| compound | case | functional | remark | initial-state O 1s core-level binding energy shift relative to the O average in the defect-free film [eV] | initial-state O 1s core-level binding energy shift relative to the same atom in the defect-free structure [eV] |
|---|---|---|---|---|---|
| reduced-density amorphous InGaZnO4 (ρ = 5.24 g cm⁻³) | O atom (bonded to 2 In and 1 Ga; 3.20 Å from the defect) at an O vacancy (charge +2; the missing O was bonded to 1 Ga and 2 Zn; nearest metals Zn at 1.9 Å, Zn at 2.0 Å, Ga at 2.2 Å, Zn at 3.3 Å and Ga at 3.5 Å) | r2SCAN | not checked against measurements; a learned potential made the glass; without the cell's charged background, about 0.2 eV higher per unit of positive charge; with the core hole its sign may differ | -0.17 | 0.27 |